First-principles data

r2SCAN+rVV10 run on CaTaO4 (P-1), (110) surface finished: semilocal electron affinity χ = E_vac − E_C = 2.61 eV, semi-local DFT ionization potential (IP) = 6.59 eV